Simulation summary

Q: What does hybrid DFT (HSE06) give for AgAl2Se3I (No. 8) (keeping the AgAl2S3I lattice)?
A: The theoretical lowest direct bandgap is 2.680 eV.

Task: estimate the r²SCAN0 result for BiInO3 (Pna21) (+0.5% biaxial strain in the (010) plane).
Answer: theoretical lowest direct bandgap 5.404 eV

Task: estimate the DD-r²SCANH result for CsHO (No. 36) (biaxially strained by -1.5% in the (001) plane).
Answer: theoretical lowest direct bandgap 7.561 eV

Task: estimate the rSCAN result for GaAl2P2As (No. 156) (uniaxial strain ∥ [11-20]: +1%).
Answer: theoretical lowest direct bandgap 1.954 eV

Q: What does DD-PBE0 give for BeZn2S3 (R3m)?
A: The theoretical lowest direct bandgap is 4.183 eV.

Task: estimate the HSE12 result for Rb2LiScF6 (Fm-3m).
Answer: theoretical lowest direct bandgap 10.13 eV

Task: estimate the HSE06+D3(BJ) result for 3R-moly disulfide.
Answer: theoretical lowest direct bandgap 2.171 eV

Q: What does hybrid DFT (HSE06) give for CsCd4P2As (P4/mmm) (on the lattice of CsMg4P2As)?
A: The theoretical lowest direct bandgap is 1.191 eV.